First-principles data

formula, space group, functional, remark, hole effective mass (harmonic mean over directions) [m_e]
GaBAl₃N₅, "Cm, no. 8", PBEsol+D3, doubtful, 0.841